Simulation summary

Ba$_{3}$Mo$_{2}$O$_{9}$ (#8)
functional: hybrid DFT (HSE06)
calculated E$_{g}$^dir: 3.79 eV
calculated band gap including spin-orbit coupling: 3.79 eV
crystal density: 6.07 g cm⁻³
energy relative to competing phases: 33 meV per atom

PaMnSi$_{2}$ (#63)
functional: DFT (r2SCAN)
formation energy per atom: -0.53 eV/atom

CdCN$_{2}$ (#166)
functional: the study of doping limits (r2SCAN, against HSE06's band edges)
depth of the n-type pinning level below the bottom of the conduction band: 1.03 eV
E$_{F}$ − E$_{V}$ at the p-type doping limit: 0.53 eV

ordered Ba$_{0.5}$Ca$_{0.5}$O (#166)
functional: DFT (r2SCAN)
fully quasi-harmonic mean linear thermal expansivity at T = 300 K computed with r2SCAN: 16.5 ppm/K
degree of cancellation of the positive thermal expansivity contribution by negative-γ phonon modes at T = 300 K (r2SCAN meta-GGA): 0.00 %

Fe4Pt (I4/m)
functional: DFT (r2SCAN)
elastic shear modulus: 86 GPa
modulus of elasticity: 224 GPa

Cs₂F₇U (P2₁/c, No. 14)
functional: r2SCAN+rVV10
formation energy per atom: -3.55 eV/atom

YVO$_{4}$ (#63), (111)-oriented surface
functional: DFT (r2SCAN)
surface energy σ: 0.85 J/m²

Li$_{2}$SnS$_{3}$ (#15)
functional: derived from HSE06, and from the study of doping limits (r2SCAN+rVV10, against HSE06's band edges)
energy difference between the n-type and p-type doping limits: 1.52 eV

CePt$_{2}$Si$_{2}$ (#129)
functional: DFT (r2SCAN)
cell volume per atom: 17.8 A^3/atom

Ca$_{2}$ZnGa$_{3}$ (#8), (31$\bar{2}$)-oriented surface
functional: DFT (r2SCAN)
surface energy σ: 0.91 J/m²

Ba$_{3}$Au$_{4}$Ge$_{4}$ (#71), (114)-oriented surface
functional: the study of adsorption in HSE06+D4 (starting from r2SCAN's structures)
energy change on hydrogen adsorption using the HSE06 hybrid functional with Grimme's D4 dispersion: -0.28 eV
energy change on nitrogen adsorption using the HSE06 hybrid functional with Grimme's D4 dispersion: 0.13 eV
HSE06-D4 adsorption energy of H relative to that of N: -0.40 eV

ScRh$_{4}$Si$_{2}$ (#62), (410)-oriented surface
functional: DFT (r2SCAN)
surface energy σ: 1.93 J/m²